First-principles data

rhombohedral ordered In0.5Al0.5Sb (R3m) by DFT (PBEsol) → shear modulus (Hill average) 24.51 GPa, Young's modulus (Hill average) 62.82 GPa, energy relative to the P3m1 structure -4.39 meV/atom, Poisson's ratio (Hill average) 0.281, Vickers hardness (empirical estimate) 3.702 GPa
WVSe4 (P-6m2), -1.5% uniaxial strain along [1-100] by PBE+D3(BJ) → density of states within about 0.2 eV of the Fermi level 0.263 states/eV per atom, spin polarisation near the Fermi level -25.19 %, largest spin moment on one atom 0.829 μB, energy relative to the unstrained cell 2.347 meV/atom, uniaxial stress, positive in tension -2.503 GPa
cubic SnSTe (F-43m) by CHGNet 0.3.0 (machine-learned potential) → elastic constant C11 2.47 GPa, elastic constant C12 4.58 GPa, elastic constant C44 -0.31 GPa
TiCo2Cu (P3m1) by EAM (force field) → volume 13.0 Å³ per atom
KLiTe (P4/nmm), +3% biaxial strain in the (001) plane, other dimensions held by DFT (PBEsol) (remark: without LO-TO splitting) → highest zone-center phonon frequency 314 cm⁻¹
hexagonal Cd3B2Sn3C2 (P-6m2), -0.8% biaxial strain parallel to (0001) by DFT (PBE) → energy relative to the unstrained cell 1.369 meV/atom, mean in-plane stress, positive in tension -1.350 GPa
tetragonal Cd2CuMn (P4/mmm), -2.4% biaxial strain parallel to (001) by DFT-LDA → density of states within about 0.2 eV of the Fermi level 0.593 states/eV per atom, spin polarisation near the Fermi level -50.23 %, largest spin moment on one atom 3.993 μB
hexagonal PbSi2C3 (P6_3mc) by r2SCAN meta-GGA → bulk modulus 169 GPa
monoclinic Ge2Sn5C (Pm) by PET-MAD-S 1.6 (machine-learned potential) → formation energy 0.39 eV per atom
cubic BiHgLi2 (F-43m) by r2SCAN meta-GGA → density 7.689 g/cm³, mean distance to the nearest neighbour 3.097 Å, lattice constant a 7.152 Å, mean distance from the Hg site to its 8 nearest neighbours 3.097 Å
tetragonal ordered Ge0.75Si0.25 (P-4m2), [100] axis strained uniaxially by +1.5% by GFN1-xTB (tight binding) (remark: without LO-TO splitting) → highest zone-center phonon frequency 320 cm⁻¹
Pt3SSe5, nanosheet by RPBE (remark: doubtful) → electron affinity 4.36 eV
orthorhombic TiZrBa2O6 (Pmm2), -2% biaxial strain parallel to (001) by DFT (PBEsol) → lattice constant a 4.020 Å, lattice constant b 7.947 Å, lattice constant c 4.243 Å, density 6.243 g/cm³, mean distance to the nearest neighbour 2.114 Å, shortest distance from Ti to its first shell of neighbours 1.816 Å
orthorhombic Nb2TiN3 (Immm), [001] axis strained uniaxially by -1% by DFT (PBE) → lattice constant a 3.084 Å, lattice constant b 4.367 Å, lattice constant c 9.240 Å, density 7.359 g/cm³, mean distance to the nearest neighbour 2.149 Å, shortest distance from Nb to its first shell of neighbours 2.188 Å
chalcopyrite BeSiN2 (I-42d), +1.6% uniaxial strain along [001] by DFT (PBEsol) → lowest optical phonon at the zone centre (negative if imaginary) 429.4 cm⁻¹, mean electronic relative permittivity 4.626, long-wavelength refractive index (mean over directions) 2.151, birefringence (extraordinary less ordinary index) 0.017
K4ZnHgCl8 (Pm) by SevenNet-l3i5 (machine-learned potential) (remark: without LO-TO splitting) → highest zone-center phonon frequency 271 cm⁻¹